Calculated properties

| Crystal | Symmetry | Method | Remark | Formation energy from the elements [eV atom⁻¹] |
|---|---|---|---|---|
| cubic ordered Ba0.875Ca0.125HfO3 | Pm-3m | LDA | doubtful: it includes the strain energy of another functional's geometry | -3.92 |
| orthorhombic Al2NCl | Pmn21 | LDA | - | -1.07 |
| monoclinic ordered Mg0.5Zn0.5O | Pm | revPBE+D3(BJ) | doubtful: it includes the strain energy of another functional's geometry | -1.99 |
| tetragonal BaPbTiSnO6 | P4/nmm | TPSS | doubtful: it includes the strain energy of another functional's geometry | -2.33 |
| orthorhombic titanium niobium nitride TiNb5N6 | Cmmm | PBEsol | doubtful: it includes the strain energy of another functional's geometry | -1.31 |
| orthorhombic EuInAl3 intermetallic | Imma | PBE+U | - | -0.22 |
| CuAu-ordered GaAlN2 | P-4m2 | PBE | - | -0.92 |
| ZrCuSi2 | P4/nmm | PET-OMat-S (machine-learned potential) | - | -0.52 |
| HfTiNb2N4 | Pmm2 | PW91 | doubtful: it includes the strain energy of another functional's geometry | -1.41 |
| rhombohedral scandium aluminum nitride Sc5Al2N7 | R-3m | PET-OMat-S (machine-learned potential) | - | -1.71 |
| hexagonal ReSeTe | P-6m2 | r2SCAN | doubtful: it includes the strain energy of another functional's geometry | 0.05 |
| monoclinic ordered Y3Sc0.5Ga0.5N4 | C2/m | PBEsol | - | -1.63 |